Simulation summary

Ti2SiC in P4/mmm
functional: MS1
computed E_gap: 0.0 eV

BaSrFe2O6 in Fm-3m
functional: HSE06
computed E_gap: 0.0 eV

AuInTe4 in C2/m, biaxial ε_∥ = -3%, (001) plane
functional: optB86b-vdW
computed E_gap: 0.0 eV

B19 WIr in Pmma, +0.75% biaxial strain in the (100) plane
functional: WC
computed E_gap: 0.0 eV

LaYMo2N6 in Pm, +2.4% uniaxial strain along [001], other dimensions held
functional: M06-HF
computed E_gap: 7.8 eV

NaLiHgSiSe4 in I-4
functional: HSE06
computed E_gap: 1.8 eV

MnCu2Sb in Fm-3m
functional: PBEsol+SOC
computed E_gap: 0.0 eV

TiMo2V in F-43m
functional: HSE06
computed E_gap: 0.0 eV